DFT results

PBEsol on r²SCAN geometries run on initially clean buckled-dimer Si(100)-p(2×2) with 13.5 F atoms added per nm², one impact of a neutral 25 eV Ar atom, incident along the normal, aimed at a point 0.1 Å from the middle of the widest gap between the top atoms, on a line that passes 1.44 Å from F 0.5 Å below the top and 0.89 Å from Si 3.5 Å below the top, slab at 0 K, at the moment of the greatest force on the projectile (remark: not checked against measurements; one trajectory, not a mean) finished: potential energy referenced to the undisturbed surface and a distant projectile = 13.22 eV